Calculated properties

## low quartz (silicon(IV) oxide)
MACE-MPA-0 (machine-learned potential) results
relative energy vs. the Pccn polymorph: -7.84 meV/atom

## LiMnF₃ (R3̄)
r2SCAN results
remark: not the ground state; doubtful: it includes the strain energy of another functional's geometry
relative energy vs. the Pccn polymorph: 14.84 meV/atom